DFT results

At the r2SCAN level, orthorhombic lead metasilicate (Pnma) shows a density of 6.17 g/cm³, an energy above competing phases of 25 meV/atom and a cohesive energy of 5.55 eV/atom. In the lab, PbSiO3 (alamosite, P2/c) shows a density of 6488 kg/m³.
At the r2SCAN level, hexagonal intermetallic Y3Zr7Pt6 (P-62m) shows a density of 10.32 g/cm³, an energy above competing phases of 62 meV/atom, a cohesive energy of 6.33 eV/atom and a states at Fermi level of 1.08 per eV per atom.
At the PBE level, hexagonal potassium tungsten phosphide KW4P5 (P63/mmc) (nonmagnetic calculation) shows a density of 9.29 g/cm³, a cohesive energy of 5.58 eV/atom and a states at Fermi level of 0.32 per eV per atom.
At the r2SCAN+rVV10 level, rhombohedral La2GeI2 (R-3m) shows a density of 5.35 g/cm³, an energy above competing phases of -16 meV/atom and a cohesive energy of 4.58 eV/atom.